Compound & System & Functional & Remark & Result \\
\hline
β-Si3N4(0001) with 6.0 OH and 6.0 NH per nm² & reaction O-H* + RuCp2 → O-Ru(C5H5)* + CpH (RuCp2 = bis(cyclopentadienyl)ruthenium), 1.50 nm² cell & HSE06-D3(BJ)//r2SCAN+rVV10 & r2SCAN+rVV10 missed its lab check on barriers; the slab has a lower form & activation barrier (from the adsorbed state) 2.01 eV; transition-state energy (relative to the separated reactants) 1.30 eV \\
amorphous HfO2 with 6.7×10¹⁴ OH/cm² & reaction O-H* + ZrCl4 → O-ZrCl3* + HCl, slab cell with a surface area of 1.19 nm² & ωB97M-V//r2SCAN+rVV10 & r2SCAN+rVV10 missed its lab check on barriers; includes a surface proton's move; one patch of a glass that a learned potential made & activation barrier (from the adsorbed state) 1.19 eV \\
α-cristobalite SiO2(101) surface with a single-silanol density of 4.9 nm⁻² & reaction O-Si(SiCl3)Cl2* + H → O-Si(SiCl3)Cl* + HCl (ligand's removal by a hydrogen atom; following O-H* + Si2Cl6 → O-Si(SiCl3)Cl2* + HCl; the grafted Si is bonded to one O of the surface; SiCl3 = trichlorosilyl), lateral cell area of 1.63 nm² & ωB97M-V//r2SCAN+rVV10 with a CCSD(T) cluster correction & not checked against measurements & activation barrier (from the adsorbed state) 0.84 eV; transition-state energy (relative to the separated reactants) 0.85 eV; reverse barrier (from the adsorbed products) 0.89 eV; overall barrier (largest rise from any state to a later one, desorption included) 0.85 eV \\
Si(100)(2×1)-Cl, one Cl atop each dimer atom & etch step Cl2(g) → Cl (held as an anion, near the surface but with no covalent bond to it) + Cl (on the site's own Si and its neighbour Ge), with the surface's Si-Ge (the named bond) parted (the first reaction of Cl2 near the Si-Ge dimer bond of (*Ge)2(*GeCl)SiCl; Ge in place of three of the site's Si neighbours), A = 1.18 nm² per surface cell & r2SCAN+rVV10 & this method missed its lab check on barriers; another bond may react more easily & activation barrier (from the adsorbed state) 0.60 eV; transition-state energy (relative to the separated reactants) 0.39 eV; reverse barrier 0.57 eV; overall barrier (largest rise from any state to a later one) 0.60 eV \\
Ge(110), with one H on each top Ge atom & etch step (*Ge)(*GeH)2GeF + HCl(g) → (*Ge)(*GeH)GeClF + *GeH2 (HCl breaking the Ge-Ge chain bond), 1.36 nm² cell & HSE06-D3(BJ)//r2SCAN+rVV10 & r2SCAN+rVV10 missed its lab check on barriers & activation barrier (from the adsorbed state) 2.09 eV; transition-state energy (relative to the separated reactants) 1.75 eV; reverse barrier 1.40 eV \\
hydroxyl-covered α-Al2O3(0001) surface bearing 15.3 bridging OH groups nm⁻² & reaction O-H* + O-WCl4* → (O)2WCl3* + HCl (later ligand exchange; following O-H* + WCl5 → O-WCl4* + HCl; the grafted W is bonded to one O of the surface), lateral cell area of 1.37 nm² & rev-vdW-DF2//r2SCAN+rVV10 & r2SCAN+rVV10 missed its lab check on barriers & activation barrier 0.57 eV; reverse barrier (from the adsorbed products) 0.51 eV \\
otherwise hydrogen-covered (0001) face of 4H-SiC with bilayer steps & reaction C2H2(g) → C2H2* (addition to dangling bonds; one C atom bonds to each site) at two neighbouring atoms of a step's edge (bare C and bare C), lateral cell area of 2.62 nm² & ωB97M-V//r2SCAN+rVV10 & r2SCAN+rVV10 missed its lab check on barriers; a spin crossing wasn't calculated & activation barrier (from the adsorbed state) 0.48 eV; transition-state energy (relative to the separated reactants) 0.23 eV; reverse barrier 4.56 eV; overall barrier (largest rise from any state to a later one) 0.48 eV \\
bare TiN(100) & reaction EtSH → SH* + C2H5* (EtSH = ethanethiol), 1.16 nm² cell & r2SCAN+rVV10 & this method missed its lab check on barriers; a lower path may exist & activation barrier (from the adsorbed state) 0.93 eV; transition-state energy (relative to the separated reactants) 0.08 eV \\